Calculated properties

In3Ga3S3Te2Se (P31m) / DFT-LDA / formation energy -0.44 eV per atom
monoclinic BaAg2SiSe3S (Cm) / r2SCAN+D3(BJ) / formation energy -0.97 eV per atom
trigonal Cs2RbI3 (P-3m1) / MACE-MPA-0 (machine-learned potential) / formation energy -1.67 eV per atom
Cd2Ga2O5 (R3m) / DFT-LDA / formation energy -1.67 eV per atom